Calculated properties

C–O bond scission in cyclo[CH(O)CHCHCHCH]* to give C5H5* and O* on Mo(110)
functional: harmonic transition-state theory on RPBE//rev-vdW-DF2
log10 of the forward rate constant in s⁻¹ (200 °C): 10.6
log10 of the forward rate constant in s⁻¹ (300 °C): 11.1
log10 of the forward rate constant in s⁻¹ (400 °C): 11.4
log10 of the backward rate constant in s⁻¹ (300 °C, per site at unit coverages): -4.2